{"formula": "zinc silicon nitride", "sg": "No. 160", "xc": "DFT-PBE", "hole mass (harmonic mean over directions) [m_e]": 0.594}
{"formula": "SnMoTe4", "sg": "P21/m", "case": "at 1 GPa", "xc": "PBE+D3(BJ)", "lattice constant a [Å]": 6.692, "lattice constant b [Å]": 3.697, "lattice constant c [Å]": 12.96, "density [g/cm³]": 7.644, "mean distance to the nearest neighbour [Å]": 2.818, "shortest distance from Sn to its first shell of neighbours [Å]": 2.884}
{"formula": "Ba2SnRuO6", "sg": "No. 123", "xc": "DFT-r2SCAN", "remark": "doubtful", "largest spin moment on one atom [μB]": 1.545}
{"formula": "Cr2Rh3Sb", "sg": "No. 164", "xc": "DFT-PBE", "volume [Å³/atom]": 15.2}
{"formula": "InGaSb2", "sg": "No. 156", "case": "-2% biaxial strain parallel to (0001)", "xc": "SevenNet-0 (machine-learned potential)", "lowest optical phonon at the zone centre (negative if imaginary) [cm⁻¹]": 39.82}
{"formula": "TaSnSe4", "case": "ultrathin sheet, εxx = +3%, other strain components zero, x ∥ shortest lattice vector", "xc": "DFT-PBE", "theoretical band gap [eV]": 0.00}
{"formula": "GeSiO4", "sg": "No. 5", "case": "-0.8% biaxial strain parallel to (001)", "xc": "DFT-PBE", "remark": "doubtful", "hole mass (harmonic mean over directions) [m_e]": 3.272}
{"formula": "InGaN2", "sg": "No. 115", "case": "+1% biaxial strain parallel to (001)", "xc": "DFT (LDA)", "lowest optical phonon at the zone centre (negative if imaginary) [cm⁻¹]": 148.4}